DFT results

crystal	space group	method	highest Cr on-site moment magnitude within atom-centered spheres [Bohr magnetons]
PbCrAsO6	P312	DFT-HSE06	1.08